First-principles data

Ag6InSn (P4/mmm); DFT (PBE) (remark: doubtful); average DOS within approximately ±0.4 eV of the Fermi level 0.254 states/eV per atom
NbSeTe (P-3m1); DFT (r2SCAN) (remark: doubtful: it includes the strain energy of another functional's geometry); E_f -0.73 eV atom⁻¹
InGaO3 (R32), Hg substituting for Ga, 1 in 8; DFT (PBEsol); maximum atom-resolved spin moment 0.154 μB
La2YAlO6 (R-3), N_O center, 8.33% N doping; DFT (PBE); net spin magnetisation per cell 1 μB; maximum atom-resolved spin moment 0.573 μB
rock-salt HfC (Fm-3m), W substituting for Hf, 25% W; revPBE; average DOS within approximately ±0.4 eV of the Fermi level 0.282 states/eV per atom
BaTaS3 (P6_3/mmc), (10-10) surface plane, film thickness 12.0 Å; DFT (PBE); workfunction 3.03 eV
CoNiSi4 (P4/mmm), V_Co⁰ center, cell size N_atoms = 24; DFT (PBEsol); average outward displacement of the defect's nearest neighbors -0.020 Å; maximum host-atom displacement 0.220 Å
ordered Sn0.75Ge0.25 (C2/c), (001) surface plane, film thickness 7.9 Å; DFT (PBEsol) (remark: doubtful); average DOS within approximately ±0.2 eV of the Fermi level 0.466 states/eV per atom